Simulation summary

InAlP<sub>2</sub> in the P-4m2 structure with 6.25% substitution of Al by Be (6.8×10²⁰ cm⁻³) (ordered alloy supercell, periodic charge-neutral doping, pristine r2SCAN lattice constants, SOC not included) was studied in TASK on r2SCAN geometries (remark: not checked against measurements), where its number of free holes per dopant equals 1.